With r2SCAN+rVV10, we obtain for Sn2WO5 (space group P21/c, monoclinic) a mean atomic volume of 16.4 Å^3/atom.
With r2SCAN meta-GGA, we obtain for Fe3Ir5 (space group Cmmm) a shear modulus G of 140 GPa and an E-modulus of 359 GPa.
Calculations on Nb2Te (space group P4/nmm, tetragonal) with linear response in PBEsol, with spin-orbit coupling yield an electron-phonon coupling constant λ including spin-orbit coupling of 0.99.
Calculations on stannite Cu2CdSiTe4 with r2SCANh yield a static dielectric constant ε0 of 11.2.
With Boltzmann equation in r2SCAN+U, we obtain for KCrV2O7 (space group P2/c, monoclinic) (remark: without scattering by spins) a ratio of κph along the most conductive direction to that along the least conductive (300 K, Boltzmann equation, r²SCAN+U) of 5.10, a lowest directional κL at 300 K (r2SCAN+U, phonon BTE) of 1.17 W/m·K, a directionally averaged κL at 300 K (BTE, r2SCAN+U) of 3.94 W/m·K and an average κ_lat (r2SCAN+U, 300 K, grain size 20 nm) of 2.28 W/m·K.
With Boltzmann equation in r2SCAN+rVV10, we obtain for Bi3InS6 (space group R3m) a r2SCAN BTE coherent share of κ_lat at 300 K of 17.55 %, a mean relative phonon linewidth at 300 K (dispersion-corrected r2SCAN) of 5.8 % and an average lattice thermal conductivity at 300 K from the Boltzmann transport equation with r2SCAN of 1.46 W/m·K.
With r2SCAN+rVV10, we obtain for Y6Ir5(001) surface (space group Immm, orthorhombic) a surface energy σ of 1.47 J/m^2.
Calculations on CdZn2Se3 (space group Imm2) (temperature: 300) with r2SCAN+rVV10 yield a highest principal lattice thermal conductivity (LTC) at 300 K from an r2SCAN phonon BTE calculation of 8.00 W/m·K, an isotopically pure average lattice thermal conductivity at 300 K (r2SCAN, BTE) of 7.39 W/m·K, a r2SCAN BTE 4ph share of heat-carrying phonon scattering at T = 300 K of 17.8 %, a MFP below which phonons contribute 50% of κ_lat at 300 K (r²SCAN, BTE) of 137.1 nm, a lattice thermal conductivity along the a axis at 300 K from the Boltzmann transport equation with r2SCAN of 8.00 W/m·K and a lattice contribution to the thermal conductivity along b at 300 K (Boltzmann transport, r2SCAN meta-GGA) of 6.78 W/m·K.
With AMSET without the carriers' screening of phonons (r2SCAN's bands fitted to HSE06's, with spin-orbit coupling), we obtain for YScSe3 (space group Pnma, orthorhombic) (temperature: 600, bands: hse06, carriers: electrons, doping: 19) a μn at 600 K from AMSET of 4 cm²/Vs, an AMSET electron mobility along the second-best axis at 600 K of 4 cm²/Vs, a Fröhlich scattering fraction for electrons in the impurity-free crystal at 600 K of 99 %, an intrinsic electron–polar-phonon scattering rate at 600 K of 287.7 per ps, a μn from AMSET at 600 K and 10¹⁹ electrons/cm³ of 4 cm²/Vs and an electrical conductivity at an electron concentration of 10¹⁹ cm⁻³ and 600 K (AMSET) of 7 S/cm.
Calculations on CaNb2O4 (space group Pbcm, orthorhombic) (temperature: 300) with Boltzmann equation in the hybrid HSE06 yield an average κL at 300 K (HSE06, BTE) of 26.43 W/m·K, a κL along the lowest-κ direction at 300 K (HSE06, BTE) of 11.34 W/m·K, a ratio of maximum to minimum directional lattice thermal conductivity at 300 K from the Boltzmann transport equation with HSE06 of 3.17, an average phonon linewidth as a percentage of frequency at 300 K from a BTE calculation at the HSE06 level of 0.54 % and a proportion of lattice thermal conductivity due to interband phonon tunnelling at 300 K (Boltzmann transport, HSE06) of 1.42 %.
Calculations on ZnWO4 (space group P2/c) with the Bethe-Salpeter equation (on r2SCAN's bands) yield a lowest singlet exciton binding energy from the Bethe–Salpeter equation of 0.512 eV, a singlet–triplet exchange splitting of the lowest exciton of 221.4 meV, a first bright exciton's oscillator strength in its most strongly absorbed polarisation of 1.6 per nm³, a total oscillator strength of the lowest bright exciton of 0.54 per nm³, an energy spacing from the lowest singlet exciton (S1) to the first nondark one of 0.000 meV and an energy of the first bright exciton relative to the lowest singlet exciton of 0.000 meV.
With HSE06 hybrid DFT, we obtain for Al4TiO8 (space group C2/m, monoclinic) a calculated min. direct gap of 4.21 eV.
Calculations on Y2GaP (space group Cmcm, orthorhombic) with r2SCAN meta-GGA yield a shear modulus G of 50 GPa and an E-modulus of 124 GPa.
Calculations on full-Heusler Fe2MnSi with r2SCAN, from the optical spectrum yield a free-carrier plasma energy of 3.12 eV.
Calculations on Cs2TlCaBr6 (space group Fm-3m) with r2SCAN+rVV10 yield a formation energy of -1.70 eV/atom.
Calculations on delafossite CuFeO2 (space group R-3m, rhombohedral) with r2SCAN+U yield a mass density of 5.48 g/cm³ and an energy relative to the most stable decomposition products of 7 meV atom⁻¹. Experiment gives it a density of 5.52 g/cm³ (delafossite, synthetic).
Calculations on Bi4InSe7 (space group R-3m, rhombohedral) with r2SCAN+rVV10 yield a total magnetic moment per atom of 0.00 Bohr magnetons per atom.
Calculations on Hf4GaC2 (space group Cmcm, orthorhombic) with r2SCAN meta-GGA yield a total magnetic moment per atom of 0.00 Bohr magnetons per atom.
With HSE06 hybrid DFT, we obtain for GaSiO3 (space group C2/c, monoclinic) a calculated min. direct gap of 5.46 eV.
Calculations on LaRu2Si2 (space group I4/mmm, tetragonal) with r2SCAN meta-GGA yield a formation energy of -0.94 eV/atom.
Calculations on V2WO6 (space group P42/mnm, tetragonal) with r2SCAN+U yield a shear modulus G of 100 GPa and an E-modulus of 261 GPa.
Calculations on Cu2GaAlSe2S2 (space group C2) with r2SCAN meta-GGA yield a calculated Kane energy EP of the lowest direct interband transition of 1.56 eV.
With r2SCAN with the gap of HSE06, with independent particles, we obtain for BiGaTeO6 (space group P-31c, trigonal) a k_film(365 nm) of 0.00 and a film n at 365 nm of 2.29.
Calculations on the (51-2) surface of ZnAuGaSe3 (space group Cm) with r2SCAN+rVV10 yield a surface energy σ of 0.37 J/m^2.
Calculations on YbCuW2O8 (space group P2/c, monoclinic) with HSE06 hybrid DFT yield a calculated E_gap of 1.83 eV.
Calculations on AgCoF6 (space group P-1, triclinic) with r2SCAN meta-GGA yield a mean atomic volume of 13.1 Å^3/atom.
Calculations on Pr2Pd3Ge5 (space group Ibam, orthorhombic) with phonons alone in r2SCAN, at 300 K yield a r2SCAN electron mean free path at 300 K of 6.2 nm.
With r2SCAN meta-GGA, we obtain for YbZn2Sb2 (space group P-3m1) a calculated E_gap of 0.00 eV.
With r2SCAN meta-GGA, we obtain for CoOs3 (space group I4/mmm, tetragonal) (remark: the magnetic order is undecided) a total magnetic moment per atom of 0.00 Bohr magnetons per atom.
Calculations on Mg2MnGa3 (space group R-3m) (double counting: fixed, bands: r2scan, kelvin: 600) with r2SCAN+DMFT at 600 K with a fixed double counting, paramagnetic, with an assumed rate for phonons yield a ρ(T = 600 K) calculated within DMFT of 153 μΩ cm.
Calculations on beta-InSe with PBEsol, with the gap widened to HSE06's yield an electronic dielectric constant with a scissor shift to the HSE06 band gap of 6.8 and a total (electronic + ionic) dielectric constant with the gap shifted to that of HSE06 of 9.3.
Calculations on CdZnGe2P4 (space group I-4) with r2SCAN meta-GGA yield a lattice thermal conductivity along the a axis at 300 K from the Boltzmann transport equation with r2SCAN of 19.45 W/m·K, a lattice contribution to the thermal conductivity along b at 300 K (Boltzmann transport, r2SCAN meta-GGA) of 19.45 W/m·K, a phonon thermal conductivity along the c axis at 300 K from r2SCAN Boltzmann transport calculations of 19.37 W/m·K, a MFP below which phonons contribute 50% of κ_lat at 300 K (r²SCAN, BTE) of 370.6 nm, an isotopically pure average lattice thermal conductivity at 300 K (r2SCAN, BTE) of 20.65 W/m·K and a r2SCAN BTE 4ph share of heat-carrying phonon scattering at T = 300 K of 8.6 %.